DFT results

With r2SCAN, we obtain for Y3Hf3TaN8 in R-3m an elastic stiffness C11 of 417 GPa, an elastic stiffness C12 of 104 GPa, an elastic stiffness C13 of 107 GPa, an elastic stiffness C33 of 398 GPa, an elastic stiffness C44 of 148 GPa and an elastic stiffness C14 of -13.9 GPa. With HSE06, we obtain for Al1 Cu1 Mg30 O32 in P4/mmm a calculated fundamental gap including spin–orbit effects of 3.53 eV. Calculations on La2 Ni3 Zn1 in Fmmm with r2SCAN yield an ε″ (interband, 3 eV) of 14 and an ε″ (interband, 5 eV) of 4.4. With r2SCAN+rVV10, we obtain for C8H9NO5S in P-1 an electron effective mass m* of 2.80 mₑ. Calculations on Co5 Mn3 O16 in Cm with r2SCAN+U yield a mean atomic volume of 9.6 Å3/atom. Calculations on Bi1 Co1 La3 in Pnma with r2SCAN+rVV10 yield a mean atomic volume of 30.1 Å3/atom. Calculations on Au3 Pt1 in C2/m with r2SCAN yield a modulus of rigidity of 25.1 GPa, a modulus of elasticity of 71.9 GPa, a Poisson ratio (ν) of 0.43, a calculated density of 19.3 g/cc, a bulk modulus B of 179 GPa and an A_U of 2.1. Calculations on orthorhombic WF6 with HSE06 yield a calculated minimum direct band gap of 6.99 eV, a calculated fundamental gap including spin–orbit effects of 6.87 eV and a calculated direct band gap with SOC of 6.87 eV.